DFT results

revPBE predicts that Cd2Zn2SeS3 (space group Fmm2) (remark: doubtful: it includes the strain energy of another functional's geometry) has an energy of mixing from CdZnS2 and CdZnSe2 in the P-4m2 structure of 4.591 meV/atom.